First-principles data

optB88-vdW on rev-vdW-DF2 geometries predicts that an ordered monolayer of the carboxylic acid C3H6O2 (R-COOH → RCOO* + ½ H2, R = ethyl) on bare NiAl(110) (3.46 molecules per nm², 2 per cell) (remark: not checked against measurements; noisy by about 0.05 eV) has a bare-surface work function Φ0 of 4.89 eV.
LAK on r2SCAN geometries gives a Ga atom (bonded to 5 O; 3.98 Å from the defect) at an O vacancy (charge +2; the missing O was bonded to 1 In and 2 Ga; nearest metals Ga at 1.9 Å, Ga at 2.3 Å, In at 2.5 Å, In at 3.0 Å and Ga at 3.2 Å) in amorphous 2:3:1 indium-gallium-zinc oxide (remark: such values missed their lab check; a learned potential made the glass) a NQCC C_Q for Ga-71 of 17.2 MHz.
HSE06 predicts that a pair made of a substitutional sulfur impurity at the oxygen site and a substitutional boron impurity at the silicon site in quartz (silicon(IV) oxide) (space group P3_221) (charge 0, spin 1/2, about C1 symmetry, nucleus: O with 2 Si at 1.61 Å, 3.19 Å from the atom with the most spin) has a PAW-sphere p spin population of the atom of 0.008 electrons.
HSE06-D3//r2SCAN+rVV10 predicts that N2 adsorbed on Cl-terminated Ge(100)-(2×1) with one Cl per dimer atom (molecular adsorption, coverage 0.78 nm⁻²) (remark: not checked against measurements) has an adsorption energy E_ads (negative = exothermic) of -0.10 eV.
RPBE on rescaled r2SCAN geometries gives the O_i–O_i defect pair in W (wolfram) (space group Im-3m) (periodic simulation cell of 108 sites) (remark: not checked against measurements; the interaction reaches far, so further shells and periodic images may matter; only an order of magnitude, with no vibrational entropy) a common logarithm of the equilibrium pair formation constant at 100 °C (pairs over the product of unbound solutes, each normalised per host atom, at infinite dilution) of 16.9 and a common logarithm of the equilibrium pair formation constant at 400 °C (pairs over the product of unbound solutes, each normalised per host atom, at infinite dilution) of 9.3.
optB88-vdW//rev-vdW-DF2 gives CH2CHCH2 loss from Mo(CH2CHCH2)4* to give Mo(CH2CHCH2)3* and CH2CHCH2* on Mo(110) with a pre-existing adlayer of 2.9 CH2CHCH2 per nm² (in-plane cell area 1.75 nm²) (remark: the same calculation in rev-vdW-DF2 missed its lab check on clean surfaces' barriers; the layer rearranges into a higher form than its reference, and a lower one may exist; the search may have missed a lower arrangement of the layer; no saddle, and the path may rise further) an E_max(proposed path) − E(adsorbed reactant) of 0.35 eV.
r²SCAN gives a substitutional iodine impurity at the phosphorus site in zincblende aluminum monophosphide (space group F-43m) a Bader charge of the I atom in charge state +2 of -0.85 e, a Bader charge of the I atom in charge state +1 of -0.84 e and a Bader charge of the I atom in charge state 0 of -0.84 e.
RPBE//r2SCAN+rVV10 gives the removal of one surface atom as SiI(g) on initially bare Si(111), with adatoms and rest atoms (2×2), after adsorbing 1.3 I per nm² (1.53 nm² cell) (remark: not checked against measurements; a rebuilt layer, which a real surface needn't reach; an upper bound; its electronic state is in doubt) a removal energy at the easiest site found, with any ligands taken from the surface of 5.25 eV.
ωB97M-V//ωB97X-D3(BJ) gives the gas-phase dissociation BMe2(tBu) → BMe2 + tBu (remark: not checked against measurements) a bond cleavage energy at 0 K of 4.02 eV.
r²SCAN gives a Zn atom (bonded to 4 O at 1.93 to 2.02 Å) in amorphous In-Zn oxide (In:Zn = 2:1) (defect-free, quenched sample 8) (remark: such values missed their lab check; a learned potential made the glass) a ⁶⁷Zn quadrupole coupling constant (C_Q) of 15.2 MHz and a ηQ of 0.35.
G0W0@ωB97X-D3(BJ)//ωB97X-D3(BJ) predicts that gaseous AlMe2(acac) (name: (acetylacetonato)dimethylaluminium) (remark: not checked against measurements) has a binding energy of the occupied level numbered 8 from the HOMO, degenerate sets counted once of 13.2 eV, a binding energy of the occupied level numbered 9 from the HOMO, degenerate sets counted once of 13.8 eV, a binding energy of the occupied level numbered 10 from the HOMO, degenerate sets counted once of 14.2 eV, a binding energy of the occupied level numbered 11 from the HOMO, degenerate sets counted once of 14.8 eV, a binding energy of the occupied level numbered 12 from the HOMO, degenerate sets counted once of 14.9 eV and a binding energy of the occupied level numbered 13 from the HOMO, degenerate sets counted once of 15.3 eV.
HSE06 on r2SCAN+rVV10 geometries predicts that an unsupported (100) nanosheet comprising 6 cationic layers of orthorhombic Pca21-HfO2 (polarization along c, NH3 adsorbed on both sides, 2 per side per 25 Å² surface cell) (remark: not checked against measurements; the lowest empty level may be a vacuum state; it may have no barrier to the lower form; sensitive to the arrangement of H; only metastable; the k-mesh can miss a band edge) has an Eea averaged over the two sides of 0.61 eV and a calculated Eg (counting any surface states) of 4.44 eV.
r²SCAN gives a pair made of a substitutional phosphorus impurity at the nitrogen site and a substitutional calcium impurity at the gallium site in hexagonal gallium mononitride (total magnetization (μB): 0 for q = +1, 1 for q = 0, metastable minimum for q = 0) (remark: this method missed its lab check) a (+/0) charge transition level above the VBM of 0.49 eV and a donor ionization energy (+/0) of 1.87 eV.
detailed balance with unit sticking on r2SCAN+rVV10//rev-vdW-DF2 predicts that the adsorbate cyclo[C(CHCH3)CHCHCHCH] on a CoSi2(110) slab with Co and Si both in the terminating layer (remark: the same calculation in rev-vdW-DF2 missed its lab check on binding energies) has a log10(kd/s⁻¹) for desorption at 200 °C of -7.1, a log10(kd/s⁻¹) for desorption at 300 °C of -2.3 and a log10(kd/s⁻¹) for desorption at 400 °C of 1.0.
r2SCAN+rVV10 predicts that the etch step CH3Cl(g) → CH3 (on 1 Ge) + Cl (on 1 Si) (CH3Cl breaking its C-Cl bond) on adsorbate-free Si0.5Ge0.5(100)-p(2×2) (buckled dimers) (simulation cell of 1.22 nm²) (remark: not checked against measurements; one random arrangement of the alloy) has an activation barrier relative to the adsorbed reactants of 0.20 eV, a saddle-point energy relative to the separated-reactant asymptote of -0.45 eV, a backward activation energy Ea,b of 2.36 eV and an overall activation barrier ΔE‡ (largest uphill difference between any state and a subsequent one) of 0.20 eV.
HSE06 gives a pair made of a vacancy on the nitrogen sublattice and a substitutional scandium impurity at the aluminum site in wurtzite aluminium nitride (charge 0, spin 1/2, about Cs symmetry, nucleus: Al with 4 N at 1.86 to 1.90 Å, 3.26 Å from the atom with the most spin, mean of 2 alike) a ∫(ρ↑ − ρ↓) dV over the atom's Voronoi cell of 0.002 electrons, a s-orbital spin population in the atom's PAW sphere of 0.001 electrons and a PAW-sphere p spin population of the atom of 0.001 electrons.
B3LYP-D4/C-PCM with no outer waters gives aqueous [Zn(C2H3O2)3(H2O)3]⁻ (octahedral, singlet, ligand bound by 3 carboxyl O; ligand, in any protonation state: acetate) a min. Zn–O bond length (ligand carboxyl O) of 2.075 Å, a Zn–O(ligand carboxyl) bond length (max.) of 2.089 Å, a length of the shortest Zn–OH₂ bond of 2.148 Å and a greatest zinc–oxygen bond length to an aqua ligand of 2.258 Å.
ωB97M-V//ωB97X-D3(BJ) gives the gas-phase protolysis SiCl3CH3 + HCl → SiCl4 + CH4 (remark: this method missed its lab check on activation energies) a ΔH‡(298 K) relative to separated reactants on the singlet surface of 212.6 kJ/mol.
LAK on r2SCAN geometries predicts that an O atom (bonded to 3 Ga; 2.96 Å from the defect) at an O vacancy (charge +2; the missing O was bonded to 3 Ga; nearest metals Ga at 1.9 Å, Ga at 2.6 Å, Ga at 2.8 Å, Ga at 3.0 Å and Ga at 3.0 Å) in Ga-Zn-O in the amorphous phase (Ga:Zn at. ratio 5:1) (remark: such values missed their lab check; a learned potential made the glass; includes a lasting rearrangement of the glass) has a ¹⁷O quadrupole coupling C_Q (eQV_zz/h) of 4.07 MHz.
r²SCAN predicts that an In atom (bonded to 5 O at 2.12 to 2.25 Å) in amorphous In-Ga-Zn oxide (In:Ga:Zn = 10:1:1) (defect-free, quenched sample 5) (remark: such values missed their lab check, which had only other elements; a learned potential made the glass) has an indium-115 quadrupolar coupling C_Q of -139 MHz and a ηQ of 0.61.
r²SCAN gives an O vacancy with added H and OH near the interface of SiO2 on the polar faces of 4H-SiC (0.7 Å into the amorphous SiO2 from interface 2, the C face, (000-1), of 4H-SiC against SiO2) (remark: one site in one model; shallow levels aren't counted; a lower structure may be missing; its depth differs with its charge) an equilibrium defect charge for any Fermi-level position in the band gap of 4H-SiC of 0.00 e.
spin-polarized r2SCAN+rVV10 on geometries relaxed without spin predicts that a shorted capacitor of tetragonal (P4mm) KNbO3 (001) between Co-ended CoAl(001) electrodes (16 cation planes thick, ending in NbO2 below and KO above, CsCl-type CoAl strained to fit the film, abrupt single-domain model, polarized toward the top interface) (remark: the same calculation in HSE06 missed its lab check; carriers spilled into the film in r2SCAN+rVV10, so barriers and fields reflect a pinned band edge, not the interface) has an n-type SBH (polarization away from the interface) of 0.46 eV, an EC − EF at the interface that the polarisation points towards of -0.25 eV, a hole Schottky barrier height with polarization pointing away from the interface of 1.52 eV and a p-type SBH (polarization into the interface) of 2.23 eV.
r²SCAN gives an interstitial helium atom in α-calcium difluoride (ground-state configuration along the migration path) (remark: not checked against measurements) an elastic dipole P at charge 0, with Pij = P δij (positive for expansion of the host) of 1.3 eV.
HSE06 gives a normal Si–Si bond plus 2 extra Cl atoms near the interface of SiO2 with Si(001) (model 2) (at a depth of 1.9 Å in the Si from interface 1) (remark: one site in one model; shallow levels aren't counted; its depth differs with its charge) a charge state stable for all Fermi levels in the Si band gap of 0.00 e.
PBEsol on rescaled r2SCAN geometries predicts that an extra H atom in amorphous Ru37Ta37N26 (mean over cells, without zero-point energy) (remark: not checked against measurements; a learned potential made the glass) has a solution energy per atom at the energetically most favourable site, relative to H2(g) of -0.45 eV.
PBEsol gives tungsten at the Σ13 (431) symmetric tilt boundary about the [-111] axis in fcc copper (solute coverage of 1.02 nm⁻²) (remark: the same calculation in r2SCAN missed its lab check) an E_seg at the most stable site (reference: most stable site in bulk Cu, negative = bound) of -0.50 eV.
LAK ΔSCF on r2SCAN geometries predicts that an In atom (with a share of the trapped electrons; neighbours O at 2.13, 2.17 and 2.17 Å; nearest metal In at 2.90 Å; 3.88 Å from the defect) at interstitial H (charge -1; as a hydroxyl; nearest metals Zn at 2.6 Å, Zn at 2.7 Å, Ga at 2.7 Å, In at 2.8 Å and Ga at 2.9 Å) in amorphous 1:3:2 indium-gallium-zinc oxide (remark: not checked against measurements; a learned potential made the glass; metals trap two of the electrons, and in HSE06 such forms are almost never as stable as charge +1; without the cell's charged background, about 0.2 eV higher per unit of positive charge) has an In 3d BE shift vs. mean In BE of the defect-free film of -0.22 eV.
rev-vdW-DF2 gives atomic O on the Si/Ti-terminated Ti5Si3(0001) surface (the most weakly bound atom of an adsorbed layer of 10.4 O atoms/nm² (5 per cell), with the others left on the surface, most stable site) (remark: metastable, as a structure with one of the layer's atoms under the surface lies lower) a maximal host-lattice displacement u_max produced jointly by all O atoms in the cell of 0.37 Å and a host deformation energy E_def (per cell, all O atoms combined) of 0.92 eV.
r2SCAN+rVV10 gives an unsupported (100) nanosheet comprising 6 cationic layers of orthorhombic Pca21-Hf0.5Zr0.5O2 (polarization parallel to c, Hf–Zr alternating plane stacking, 1 by 2 cell, uncovered surfaces, 2 Ga for Hf with 1 O vacancy per 51 Å² of cell area, dopants mid-slab) (remark: not checked against measurements; the doped film is only metastable; the k-mesh can miss a band edge) an ionization energy of the face with the higher pre-doping vacuum level of 7.66 eV, a surface ionization energy, face with the lower undoped-film vacuum level of 6.79 eV, an electron affinity at the face with the higher pre-doping vacuum level of 4.41 eV, a χ, face with the lower vacuum level pre-doping of 3.53 eV and a calculated Eg (counting any surface states) of 3.26 eV.
B3LYP-D4/C-PCM predicts that the first transition state in the aqueous cleavage of the Si-C bond of Si(OH)F2-CH2SiH3 (a cluster model of SiC or SiCO) by H3PO4 (3 further explicit waters, etchant at 1 mol/L, associative path; at this point: Si-O forms) has an interatomic distance r(Si-C) for the bond to the departing group of 1.848 Å, an unsigned wavenumber of the imaginary mode of 89 cm^-1, a length of the forming Si–O bond of 2.194 Å and an angle θ between the incipient bond and the bond to the leaving group (LG) of 84 degrees.
binary-encounter-Bethe (BEB) theory on G0W0 levels//ωB97X-D3(BJ) predicts that gaseous AsO(OH)2 (name: dihydroxooxoarsenic) (remark: this method missed its lab check) has a maximum total ionisation cross section by electron impact of 8.77 Å².
harmonic transition-state theory on RPBE//rev-vdW-DF2 gives the reaction CH3OH* → CH3O* + H* on Ir(211) precovered with 1.6 (MeCp) per nm² (1.82 nm² cell) (remark: any barrier to entering the layer is left out) a base-10 logarithm of the reaction probability per incident gas molecule at 300 °C, if not blocked by the layer of -5.8.